r²SCAN+rVV10 with HSE06 band edges predicts that GdScO₃(100) on an YScO₃(001) substrate, lattice match 4 (remark: 4f levels left out) has a valence offset (film less substrate) of -0.468 eV and a conduction offset (film less substrate) of -0.489 eV.

r²SCAN+rVV10 with HSE06 band edges gives ScF₃(110) on a LiF(100) substrate, lattice match 2 a valence offset (film less substrate) of 0.342 eV and a conduction offset (film less substrate) of -2.71 eV.

r²SCAN+rVV10 with HSE06 band edges predicts that hexagonal BN(0001) on an YOF(0001) substrate has a valence offset (film less substrate) of 0.888 eV and a conduction offset (film less substrate) of -0.254 eV.

r²SCAN+rVV10 with HSE06 band edges predicts that SiO₂(100) (P4₁2₁2) on a GaP(110) substrate has a valence offset (film less substrate) of -3.02 eV and a conduction offset (film less substrate) of 2.32 eV.

r²SCAN+rVV10 with HSE06 band edges predicts that RbLuO₂(101̄4) on a RbTmO₂(101̄4) substrate (remark: 4f levels left out) has a valence offset (film less substrate) of -0.152 eV and a conduction offset (film less substrate) of -0.0986 eV.

r²SCAN+rVV10 with HSE06 band edges predicts that La₄Ti₃O₁₂(0001) on a SnSe(100) (Pnma) substrate has a valence offset (film less substrate) of -2.19 eV and a conduction offset (film less substrate) of 1.32 eV.

r²SCAN+rVV10 with HSE06 band edges gives R-3c Al2O3(0001) on F-43m GaAs(111)B a valence offset (film less substrate) of -2.91 eV and a conduction offset (film less substrate) of 3.99 eV. When the interface of GaAs with Al2O3 is measured, the valence band offset is 3.67 eV (GaAs's edge is the higher, film, HR-XPS core-level) and the conduction band offset is 2.09 eV (Al2O3's edge is the higher, (100) face, ALD film on S-passivated n-GaAs, XPS and energy loss).

r²SCAN+rVV10 with HSE06 band edges gives NaAlF₄(010) on a MgF₂(110) substrate a valence offset (film less substrate) of 1.25 eV and a conduction offset (film less substrate) of 0.914 eV.

r²SCAN+rVV10 with HSE06 band edges gives MgO(100) on a Zn₂SnO₄(001) [spinel (100)] substrate, lattice match 2 a valence offset (film less substrate) of 0.0740 eV and a conduction offset (film less substrate) of 3.95 eV.

r²SCAN+rVV10 with HSE06 band edges predicts that SnO₂(100) on a Ta₂O₅(100) substrate, lattice match 3 has a valence offset (film less substrate) of -0.473 eV and a conduction offset (film less substrate) of -2.31 eV.

r²SCAN+rVV10 with HSE06 band edges gives NaF(100) on a TeO₃(011̄2) substrate a valence offset (film less substrate) of 1.86 eV and a conduction offset (film less substrate) of 7.55 eV.

r²SCAN+rVV10 with HSE06 band edges predicts that P63/mmc WS2(0001) on Imm2 SrSi6N8(010) has a valence offset (film less substrate) of 1.46 eV and a conduction offset (film less substrate) of -1.48 eV.

r²SCAN+rVV10 with HSE06 band edges gives F-43m ZrCoBi(110) on F-43m TaRuSb(110) a valence offset (film less substrate) of -0.390 eV and a conduction offset (film less substrate) of -0.341 eV.

r²SCAN+rVV10 with HSE06 band edges predicts that PbS(100) on an AgBr(100) substrate has a valence offset (film less substrate) of 0.723 eV and a conduction offset (film less substrate) of -0.777 eV.

r²SCAN+rVV10 with HSE06 band edges predicts that I-42d CuGaS2(110) on Fddd Sc2Se3(001) has a valence offset (film less substrate) of -0.0918 eV and a conduction offset (film less substrate) of 0.843 eV.

r²SCAN+rVV10 with HSE06 band edges gives Bi₂O₂S(021) on a PbBr₂(001) substrate a valence offset (film less substrate) of 0.945 eV and a conduction offset (film less substrate) of -1.23 eV.

r²SCAN+rVV10 with HSE06 band edges predicts that CaWO₄(001) on a HfS₃(001) substrate has a valence offset (film less substrate) of -1.80 eV and a conduction offset (film less substrate) of 1.84 eV.

r²SCAN+rVV10 with HSE06 band edges gives Fm-3m NaCl(100) on I-43m Li3NbO4(100) a valence offset (film less substrate) of 0.0123 eV and a conduction offset (film less substrate) of 1.21 eV.

r²SCAN+rVV10 with HSE06 band edges predicts that Cmcm NaAlF4(010) on Pca21 ZrO2(110) has a valence offset (film less substrate) of -3.66 eV and a conduction offset (film less substrate) of 0.128 eV.

r²SCAN+rVV10 with HSE06 band edges gives BeO(0001)A on a rhombohedral LaAlO₃(101̄1) substrate, lattice match 2 a valence offset (film less substrate) of -3.88 eV and a conduction offset (film less substrate) of 0.472 eV.

r²SCAN+rVV10 with HSE06 band edges gives MgI₂(0001) on a Sr₂NI(0001) substrate a valence offset (film less substrate) of -0.587 eV and a conduction offset (film less substrate) of 0.752 eV.

r²SCAN+rVV10 with HSE06 band edges gives PrOBr(001) on a CdTe(100) substrate (remark: 4f levels left out) a valence offset (film less substrate) of -2.78 eV and a conduction offset (film less substrate) of 1.31 eV.

r²SCAN+rVV10 with HSE06 band edges gives ZnSiAs₂(110) on a LiZnP(110) substrate, lattice match 2 a valence offset (film less substrate) of 0.0489 eV and a conduction offset (film less substrate) of -0.109 eV.

r²SCAN+rVV10 with HSE06 band edges predicts that KYS₂(101̄4) on a ZnTe(110) substrate has a valence offset (film less substrate) of -1.25 eV and a conduction offset (film less substrate) of -0.0273 eV.